Simulation summary

Calculations on GaAl5PAs5 (P3m1) with GFN1-xTB (tight binding) yield a lowest Γ-point phonon frequency excluding acoustic modes (imaginary reported as negative) of 34.15 cm-1.
Calculations on SrAgIn (Imm2, #44) (-0.75% biaxial strain in the (001) plane) with PET-OMAD-S (machine-learned potential) (remark: without LO-TO splitting) yield a highest Γ-point phonon frequency of 141 cm-1.